Computed values

crystal	space group	method	remark	result
ordered Sn0.5Ge0.5O2	Cmmm	r2SCAN	-	∂Eg/∂p 52.4 meV/GPa; computed ∂Eg/∂(ln V) -11.8 eV; computed slope of the minimum direct gap vs. ln(V/V0) -11.8 eV; B 226 GPa
C10H9BrCuNS	P-1	r2SCAN+rVV10	-	∂Eg/∂p -28.2 meV/GPa; computed ∂Eg/∂(ln V) 0.31 eV; computed slope of the minimum direct gap vs. ln(V/V0) 0.26 eV; B 11.1 GPa
K3NiO2	P42/mnm	r2SCAN	-	∂Eg/∂p -15.2 meV/GPa; computed ∂Eg/∂(ln V) 0.47 eV; computed slope of the minimum direct gap vs. ln(V/V0) 0.25 eV; relative change in magnetic moment per unit volumetric strain, (dM/M)/(dV/V) 0.18; B 31.2 GPa
Sn3W(PO4)6	R3	r2SCAN	-	∂Eg/∂p -1.9 meV/GPa; computed ∂Eg/∂(ln V) 0.11 eV; computed slope of the minimum direct gap vs. ln(V/V0) -0.29 eV; B 57.8 GPa
NaInF4	P31	r2SCAN	-	∂Eg/∂p 22.3 meV/GPa; computed ∂Eg/∂(ln V) -1.27 eV; computed slope of the minimum direct gap vs. ln(V/V0) -1.27 eV; B 57.1 GPa
SrBOF3	P21/c	r2SCAN	-	∂Eg/∂p 198 meV/GPa; computed ∂Eg/∂(ln V) -9.72 eV; computed slope of the minimum direct gap vs. ln(V/V0) -11.2 eV; B 49.0 GPa
CaMg6NiO8	P4/mmm	r2SCAN+U	-	∂Eg/∂p 6.3 meV/GPa; computed ∂Eg/∂(ln V) -1.00 eV; relative change in magnetic moment per unit volumetric strain, (dM/M)/(dV/V) 0.04; B 160 GPa
Ga2Te3	Cc	r2SCAN+rVV10	-	∂Eg/∂p -2.8 meV/GPa; computed ∂Eg/∂(ln V) 0.09 eV; computed slope of the minimum direct gap vs. ln(V/V0) 2.00 eV; B 30.7 GPa
Cs3SbS3	P213	r2SCAN+rVV10	-	∂Eg/∂p 14.4 meV/GPa; computed ∂Eg/∂(ln V) -0.22 eV; computed slope of the minimum direct gap vs. ln(V/V0) -0.40 eV; B 15.0 GPa
tetragonal Pr2MoO6	I41/acd	r2SCAN	4f levels left out	∂Eg/∂p -47.1 meV/GPa; computed ∂Eg/∂(ln V) 5.16 eV; computed slope of the minimum direct gap vs. ln(V/V0) 4.72 eV; B 110 GPa
YHf2F11	Ibam	r2SCAN	-	∂Eg/∂p 29.8 meV/GPa; computed ∂Eg/∂(ln V) -2.88 eV; B 96.9 GPa
barium lanthanum indate	Pca21	r2SCAN	-	∂Eg/∂p 43.5 meV/GPa; computed ∂Eg/∂(ln V) -4.78 eV; computed slope of the minimum direct gap vs. ln(V/V0) -4.78 eV; B 110 GPa
AgCdVO4	Pnma	r2SCAN	-	∂Eg/∂p 10.5 meV/GPa; computed ∂Eg/∂(ln V) -1.10 eV; computed slope of the minimum direct gap vs. ln(V/V0) -1.29 eV; B 105 GPa
NiS2O6	R3	r2SCAN+U+rVV10	-	∂Eg/∂p -4.4 meV/GPa; computed ∂Eg/∂(ln V) 0.11 eV; computed slope of the minimum direct gap vs. ln(V/V0) -0.14 eV; relative change in magnetic moment per unit volumetric strain, (dM/M)/(dV/V) -0.02; B 24.9 GPa
AgBSe2	Pna21	r2SCAN	-	∂Eg/∂p 68.1 meV/GPa; computed ∂Eg/∂(ln V) -5.36 eV; computed slope of the minimum direct gap vs. ln(V/V0) -5.36 eV; B 78.7 GPa
KTbP4O12	P21	r2SCAN	4f levels left out	∂Eg/∂p 66.0 meV/GPa; computed ∂Eg/∂(ln V) -3.62 eV; computed slope of the minimum direct gap vs. ln(V/V0) -3.07 eV; B 54.9 GPa